First-principles data

According to r²SCAN on HSE06 geometries, a Hg dopant on a Sn site in rutile SnO2 in P4_2/mnm (charge 0, spin 1, about D2h symmetry, nucleus: Sn with 6 O at 2.04 to 2.07 Å, 3.23 Å from the atom with the most spin, mean of 2 alike) (remark: the isotropic part lacks core polarization) has a ¹¹⁹Sn isotropic hyperfine parameter of 123 MHz and an A_dip(¹¹⁹Sn) (A∥ = A_iso + 2A_dip) of -1.55 MHz.